HSE06 predicts that zirconium replacing silicon in alpha-quartz SiO₂ (charge -1, spin 1/2, about C2 symmetry, nucleus: O with 2 Si at 1.61 to 1.63 Å, 3.42 Å from the atom with the most spin, mean of 2 alike) (remark: a lower, rearranged state exists) has an isotropic ¹⁷O hyperfine coupling a of -5.56 MHz, an axial ¹⁷O hyperfine coupling b (A∥ = a + 2b) of -0.47 MHz, a quadrupole coupling eQVzz/h of ¹⁷O of -5.32 MHz, a field-gradient asymmetry η of 0.26, a net spin on the atom (in its Voronoi cell) of 0.006 electrons and a net s spin on the atom (in its PAW sphere) of 0.001 electrons.
HSE06 gives magnesium replacing hafnium next to an oxygen monovacancy in monoclinic HfO₂ (P2₁/c, no. 14) (charge +1, spin 1/2, on the O site with 3 Hf at a mean 2.08 Å, about C1 symmetry, nucleus: O with 2 Hf at 2.00 to 2.10 Å and 1 Mg at 2.11 Å, 2.57 Å from the atom with the most spin) (remark: this charge is never the stable one) an isotropic ¹⁷O hyperfine coupling a of -18.0 MHz, an axial ¹⁷O hyperfine coupling b (A∥ = a + 2b) of -13.2 MHz, a quadrupole coupling eQVzz/h of ¹⁷O of 1.79 MHz, a field-gradient asymmetry η of 0.41, a net spin on the atom (in its Voronoi cell) of 0.076 electrons and a net s spin on the atom (in its PAW sphere) of 0.003 electrons.